DFT results

With RPBE, we obtain for HF adsorbate on the clean (10-10) surface of ruthenium (1.09 intact molecules per nm²) (remark: the same calculation in r2SCAN+rVV10 missed its lab check) an electronic adsorption energy ΔE_ads, exothermic negative of -0.14 eV. Calculations on oxygen vacancy with incorporated hydrogen near the interface between amorphous Al2O3 and the amorphous InGa3Zn2O8 beneath it (1.1 Å deep in a-InGa3Zn2O8, measured from interface 1) with DFT (r2SCAN) (remark: one site in one model; shallow levels aren't counted; the passivant doesn't stay bonded at the defect; includes a wider rearrangement of the stack) yield a q for E_VBM ≤ EF ≤ E_CBM in a-InGa3Zn2O8 of 3 e. Calculations on the reaction SiHCl* → SiH* + Cl* on Si-terminated IrSi(011) (axes b < a < c) with optB88-vdW//rev-vdW-DF2 (remark: not checked against measurements) yield a reaction energy at infinite separation of the adsorbed species of 0.03 eV. With ωB97M-V//ωB97X-D3(BJ), we obtain for gaseous ZrCl2(OH) (name: dichloro(hydroxo)zirconium) a ΔE for cation relaxation from the neutral equilibrium structure of -0.23 eV and an energy change of the anion on relaxation from the neutral geometry of -0.10 eV. With DFT (PBEsol), we obtain for Ce-doped polar orthorhombic ZrO2 (Pca2₁) with Ce on 25% of cation sites (σ = 0, Zr24Ce8O64 SQS (one configuration), monodomain, direction 1 = longest axis, direction 3 = +P defined from the fluorite structure) (remark: not checked against measurements; the polar phase is strongly distorted) a 31 component of the piezoelectric strain tensor d of 10.1 pm/V, a 32 component of the piezoelectric strain tensor d of -1.7 pm/V, a 15 component of the piezoelectric strain tensor d of 4.9 pm/V and a 24 component of the piezoelectric strain tensor d of 17.0 pm/V. With HSE06 at r²SCAN's lattice, we obtain for interstitial F next to interstitial F in 4H-SiC in P63mc (4H polytype, charge 0, C1 symmetry, local vibrational mode: the highest of 2, mainly a stretch of Si-F, in a phonon gap) (remark: its lab check passed, but had no case like this) a harmonic vibrational frequency of 711 cm-1. With RPBE//rev-vdW-DF2, we obtain for the elementary step SiF3* + * → SiF2* + F* on tetragonal MoSi2(112) with Si termination an activation energy from the adsorbed reactant of 0.65 eV. Calculations on an In atom (neighbours O at 2.07, 2.11, 2.11, 2.19 and 2.25 Å; nearest metal In at 3.16 Å; 2.31 Å from the defect) at an O vacancy (charge +2; the missing O was bonded to 3 In; nearest metals In at 2.2 Å, In at 2.3 Å, In at 2.3 Å, In at 3.6 Å and In at 3.6 Å) in amorphous indium gallium oxide with an atomic In:Ga ratio of 3:1 with DFT (r2SCAN) (remark: not checked against measurements; a learned potential made the glass; without the cell's charged background, about 0.2 eV higher per unit of positive charge; with the core hole its sign may differ) yield an initial-state ΔBE(In 1s) vs. the In mean in the defect-free film of 0.32 eV and an initial-state indium 1s core-electron binding energy minus that of the same atom without the defect of 0.81 eV.